| formula | symmetry | system | theory | remark | result | experiment |
|---|---|---|---|---|---|---|
| PtNiAl | P3m1, No. 156 | - | PET-OMat-S (machine-learned potential) | without LO-TO splitting | top optical phonon 366 cm-1 | - |
| InAlP$_2$ | P3m1, No. 156 | under uniaxial strain of +3% in the [1$\bar{1}$00] direction | GGA-PBEsol | - | volume 23.1 Å³/atom | - |
| RbNi$_2$O$_3$ | P$\bar{1}$, No. 2 | - | PBE+U | - | lattice constant a 5.928 Å; lattice constant b 6.008 Å; lattice constant c 7.264 Å | - |
| InGa$_2$AlO$_6$ | R3, No. 146 | sheared by +2.25% between the [0001] and [11$\bar{2}$0] axes | r²SCAN | - | mean distance to the nearest neighbour 1.931 Å; shortest distance from Al to its first shell of neighbours 1.904 Å; longest distance from Al to its first shell of neighbours 1.964 Å | - |
| SnSe | P6$_3$mc, No. 186 | - | rev-vdW-DF2 | - | energy of formation -0.31 eV/atom | SnSe (Pnma): formation enthalpy = -92 kJ/mol, or -0.477 eV/atom (298 K) |
| Ba$_2$ZrTiO$_6$ | P4/mmm, No. 123 | +2% biaxial strain parallel to (100) | rigid-ion Morse (force field) | - | energy relative to the unstrained cell 11.31 meV/atom; mean in-plane stress, positive in tension 6.372 GPa | - |
| Si$_3$GeC$_2$ | Cc, No. 9 | -2.4% biaxial strain parallel to (001) | r²SCAN | - | longest distance from Si to its first shell of neighbours 1.975 Å; strain normal to the (001) plane 0.599 % | - |
| SnSi$_4$C$_5$ | R3m, No. 160 | +1% biaxial strain parallel to (0001) | SevenNet-l3i5 (machine-learned potential) | - | energy relative to the unstrained cell 3.455 meV/atom; mean in-plane stress, positive in tension 4.728 GPa | - |
| Li$_2$TaNbO$_6$ | R$\bar{3}$, No. 148 | pressure: 12 GPa | GGA-PBE | - | mean electron mass 0.66 m_e | - |
| cubic perovskite CaSnO3 | Pm-3m | - | DFT-LDA | - | calculated smallest direct gap 2.515 eV | - |
| LaYAl$_2$O$_6$ | I$\bar{4}$2m, No. 121 | constrained to the LaBiAl$_2$O$_6$ lattice | GGA-PBEsol | - | mean electron mass 0.65 m_e | - |
| LiBS$_2$ | R3m, No. 160 | pressure: 6 GPa | SevenNet-l3i5 (machine-learned potential) | - | volume 13.6 Å³/atom | - |
| TaRu3 | Pm-3m | - | vdW-DF2 | - | energy of formation -0.20 eV/atom | - |
| Ta$_5$CrC$_6$ | Cmmm, No. 65 | - | MACE-MPA-0 (machine-learned potential) | - | volume 10.8 Å³/atom | - |
| HfZrO4 | Pmmn | +1% uniaxial strain along [010] | WC | - | calculated band gap 4.10 eV | - |
| NbW$_2$MoSe$_8$ | P3m1, No. 156 | - | r²SCAN+rVV10 | - | density of states within about 0.4 eV of the Fermi level 0.204 states/eV per atom | - |